{"compound": "missing nitrogen atom with 2 added hydrogen atoms near the GaN(0001)/Al2O3 interface", "system": "1.5 Å into the GaN from interface 1, the Ga face, (0001), of GaN against Al2O3", "method": "HSE06 hybrid DFT", "remark": "one site in one model; a metastable level; the passivant doesn't stay bonded at the defect; the defect moves or rebonds away from this site; includes a wider rearrangement of the stack; its depth differs with its charge; this method missed its lab check", "defect transition level (+3/+2) above EV of GaN [eV]": 2.75}
{"compound": "α-alumina", "space_group": "R-3c", "system": "calcium-hafnium pair (CaAl–HfAl), charge 0, atom: Hf with 6 O at 2.01 to 2.06 Å, part of the defect", "method": "r²SCAN ΔSCF", "remark": "such values missed their lab check, which had only other elements; the frozen core may make Hf's shifts 10 to 20% too large", "Hf 4f BE shift referenced to the hafnium-on-aluminum defect with charge +1 [eV]": -0.69, "initial-state component of the Hf 4f XPS chemical shift, referenced to hafnium substituting for aluminum in the +1 charge state [eV]": -0.68, "final-state contribution to the Hf 4f core-level shift relative to Hf on the Al site in charge state +1 [eV]": -0.01}
{"compound": "uncoated GaN(10-10) substrate", "system": "ordered monolayer of the thiol C11H25NS (R-SH → RS* + H*, R = 11-aminoundecyl, H* on a surface anion), 3.04 molecules per nm², 1 per cell", "method": "BEEF-vdW on rev-vdW-DF2 geometries", "remark": "this kind of calculation missed its lab check; such changes were mostly too negative", "ΔWF upon coating (vacuum-level offset, band bending not included) [eV]": -0.86}
{"compound": "hydroxylated hexagonal La2O3(0001), with 10.0 OH per nm²", "system": "O atom (in CHO2; bonded to C; accepting an H bond from O) of reacted HCOOH (split into CHO2 (on La) and H (on O)), coverage 0.83 per nm²", "method": "HSE06 ΔSCF on r²SCAN+rVV10 geometries", "remark": "not checked against measurements; one of several forms of this termination; the surface is metastable, as it has a lower form; other products may be lower; a little less sure, as it converged slowly", "O 1s BE shift (reference: O attached to C in HCOOH vapor) [eV]": -3.80}